monoclinic Ni2Pt3O8 [C2/m, monoclinic]
functional: r2SCAN+U
average net Bader charge per Ni atom: 1.35 e
average net Bader charge per Pt atom: 1.60 e
average net Bader charge per O atom: -0.94 e

monoclinic Ag2SnF8 [C2/m, monoclinic]
functional: r²SCAN
average net Bader charge per Ag atom: 1.32 e
average net Bader charge per Sn atom: 2.85 e
average net Bader charge per F atom: -0.69 e

triclinic C11H19ClNNbOSi [P-1, triclinic]
functional: r2SCAN+rVV10
average net Bader charge per N atom: -1.19 e
average net Bader charge per H atom: 0.03 e
average net Bader charge per Nb atom: 2.34 e
average net Bader charge per Si atom: 3.05 e
average net Bader charge per C atom: -0.25 e
average net Bader charge per O atom: -1.44 e

C10H6CdN12 [I41/amd]
functional: r2SCAN+rVV10
average net Bader charge per Cd atom: 1.34 e
average net Bader charge per C atom: 0.67 e
average net Bader charge per N atom: -0.73 e
average net Bader charge per H atom: 0.10 e

cubic Cs3(NH3)4H3 [I-43d, cubic]
functional: r²SCAN
average net Bader charge per Cs atom: 0.83 e
average net Bader charge per N atom: -1.24 e
average net Bader charge per H atom: 0.16 e

monoclinic Ni6IrZn2 [C2/m, monoclinic]
functional: r²SCAN
average net Bader charge per Ni atom: -0.02 e
average net Bader charge per Ir atom: -0.42 e
average net Bader charge per Zn atom: 0.28 e

monoclinic Ca3Ag7Ge4 [C2/m, monoclinic]
functional: r²SCAN
average net Bader charge per Ca atom: 1.42 e
average net Bader charge per Ag atom: -0.32 e
average net Bader charge per Ge atom: -0.50 e

orthorhombic La6Co2Cu [Immm, orthorhombic]
functional: r²SCAN
average net Bader charge per La atom: 0.73 e
average net Bader charge per Co atom: -1.45 e
average net Bader charge per Cu atom: -1.49 e

Cu5AuZn2 [Pbam]
functional: r²SCAN
average net Bader charge per Cu atom: 0.01 e
average net Bader charge per Au atom: -0.71 e
average net Bader charge per Zn atom: 0.33 e

C13H11CdCl2NO5 [P21]
functional: r2SCAN+rVV10
average net Bader charge per N atom: -1.36 e
average net Bader charge per H atom: 0.30 e
average net Bader charge per Cd atom: 1.27 e
average net Bader charge per C atom: 0.34 e
average net Bader charge per O atom: -1.25 e
average net Bader charge per Cl atom: -0.66 e

orthorhombic La2PtCu [Pmc21, orthorhombic]
functional: r²SCAN
average net Bader charge per La atom: 1.33 e
average net Bader charge per Pt atom: -1.72 e
average net Bader charge per Cu atom: -0.93 e

orthorhombic HfNi5P2 [Immm, orthorhombic]
functional: r²SCAN
average net Bader charge per Hf atom: 1.84 e
average net Bader charge per Ni atom: -0.09 e
average net Bader charge per P atom: -0.70 e

Ca2YRuO6 [Pc]
functional: r²SCAN
average net Bader charge per Ca atom: 1.58 e
average net Bader charge per Y atom: 2.23 e
average net Bader charge per Ru atom: 2.13 e
average net Bader charge per O atom: -1.25 e

rhombohedral ScCu4P2 [R-3m, rhombohedral]
functional: r²SCAN
average net Bader charge per Sc atom: 1.63 e
average net Bader charge per Cu atom: 0.13 e
average net Bader charge per P atom: -1.07 e

triclinic TlC4O2F2 [P-1, triclinic]
functional: r²SCAN
average net Bader charge per Tl atom: 0.85 e
average net Bader charge per C atom: 0.76 e
average net Bader charge per O atom: -1.27 e
average net Bader charge per F atom: -0.68 e

tetragonal TbZnSn2 [P4/nmm, tetragonal]
functional: r²SCAN
average net Bader charge per Tb atom: 1.42 e
average net Bader charge per Zn atom: -0.18 e
average net Bader charge per Sn atom: -0.62 e

tetragonal Hf6ZnAl [P4/mmm, tetragonal]
functional: r²SCAN
average net Bader charge per Hf atom: 0.35 e
average net Bader charge per Zn atom: -1.15 e
average net Bader charge per Al atom: -0.97 e

monoclinic Na2ZnSbH [P21/m, monoclinic]
functional: r²SCAN
average net Bader charge per Na atom: 0.83 e
average net Bader charge per Zn atom: 0.22 e
average net Bader charge per Sb atom: -1.31 e
average net Bader charge per H atom: -0.58 e

hexagonal Cu6AuGe [P-6m2, hexagonal]
functional: r²SCAN
average net Bader charge per Cu atom: 0.12 e
average net Bader charge per Au atom: -0.60 e
average net Bader charge per Ge atom: -0.09 e

tetragonal SrRh2InSi [P4/nmm, tetragonal]
functional: r²SCAN
average net Bader charge per Sr atom: 1.39 e
average net Bader charge per Rh atom: -1.04 e
average net Bader charge per In atom: 0.23 e
average net Bader charge per Si atom: 0.47 e

orthorhombic IrSb2 [Pnnm, orthorhombic]
functional: r²SCAN
average net Bader charge per Ir atom: -0.87 e
average net Bader charge per Sb atom: 0.43 e

cubic TiFePtZn [F-43m, cubic]
functional: r²SCAN
average net Bader charge per Ti atom: 1.45 e
average net Bader charge per Fe atom: -0.02 e
average net Bader charge per Pt atom: -1.63 e
average net Bader charge per Zn atom: 0.20 e

NbV5Rh2 [P-4m2]
functional: r²SCAN
average net Bader charge per Nb atom: 0.58 e
average net Bader charge per V atom: 0.68 e
average net Bader charge per Rh atom: -1.98 e

monoclinic Na3YF7 [Cm, monoclinic]
functional: r²SCAN
average net Bader charge per Na atom: 0.91 e
average net Bader charge per Y atom: 2.37 e
average net Bader charge per F atom: -0.73 e